First-principles data

Calculations on Ge substituting for In in HfIn2 (P4/mmm) (1 in 16) with PBEsol yield a density of states N(E) averaged over approximately E_F ± 0.4 eV of 0.662 states/eV per atom.
Calculations on nickel cadmium fluoride (NiCdF₆) (R3̄, no. 148) with PBEsol (remark: doubtful: two programs disagree under PBEsol) yield a median optical transition energy of 3.483 eV.
With LDA, we obtain for a (10-10) film of Zr6VGa2 (about 13 Å thick (on the ordered crystal's own axes), with Al for the outermost Ga) a density of states N(E) averaged over approximately E_F ± 0.2 eV of 1.136 states/eV per atom and a maximum local spin moment of 0.000 Bohr magnetons.
With LAK, we obtain for the (110) surface plane of potassium barium antimonide (KBaSb) (F4̄3m, no. 216) (film 11.5 angstroms in thickness) (remark: doubtful: it includes the strain energy of another functional's geometry) a surface energy σ of 0.38 J m⁻².